Calculated properties

MgBi2Te4 (R-3m) / r2SCAN+D3(BJ) / hole conductivity effective mass (directional harmonic mean) 0.362 m₀
La3RhIn3Si2 (P31m, trigonal) / TM / mean density of states in a window of roughly ±0.4 eV centred on E_F 0.446 states/eV per atom
RbMgAgTe2 (I-4m2, tetragonal) / LDA (remark: doubtful) / direction-averaged optical dielectric constant 6.360 / directionally averaged long-wavelength refractive index 2.522
vanadium aluminum carbide MAX phase, copper replacing vanadium (Cu(V)), site fraction 1/16 / rVV10 (remark: doubtful: it includes the strain energy of another functional's geometry) / substitutional energy 2.50 eV
Rb3LaCl6 (R-3, rhombohedral), neutral lanthanum-on-rubidium antisite (La(Rb)) (site 2 of 2), 30 atoms/cell / PBEsol / mean outward displacement of first-shell atoms from the defect site -0.322 Å / displacement d_max of the most displaced host atom 1.436 Å
Mg4Co (C2/c, monoclinic), (001) surface, 7.8 Å thin film / PBEsol / net spin moment 0.15 μ_B/atom
Co2Pt2Cu3 (R3m, rhombohedral) / PET-OMat-S (machine-learned potential) / bulk modulus 182 GPa
Ag2AuSn (P4/mmm, tetragonal), neutral tin vacancy (V(Sn)), pure-element reservoirs, 32-atom supercell / rev-vdW-DF2 (remark: doubtful: it includes the strain energy of another functional's geometry) / E_f 0.57 eV
SnHgS2 (P-1, triclinic), (110) surface, 9.2 Å thin film / HSE06 / mean density of states in a window of roughly ±0.2 eV centred on E_F 0.134 states/eV per atom
Ag9Zn2Ga (P4/mmm), neutral Zn vacancy, 24-atom cell / HSE06 / mean density of states in a window of roughly ±0.4 eV centred on E_F 0.253 states/eV per atom
gamma-palladium(II) chloride (P21/c, monoclinic), 2D slab, layer count 2 / r2SCAN+rVV10 / cleavage energy 0.30 J/m2
β-Ti3Au, tungsten replacing gold (W(Au)), 6.25% W substitution / r2SCAN / mean density of states in a window of roughly ±0.4 eV centred on E_F 1.064 states/eV per atom